DFT results

1. monoclinic Hf1 O8 Zr3 (C2/m): DFT (PBEsol) formation energy per atom -3.55 eV atom⁻¹
2. trigonal Ge2 Sn1 Ta1 (P3m1): DFT (PBE) formation energy per atom 0.59 eV atom⁻¹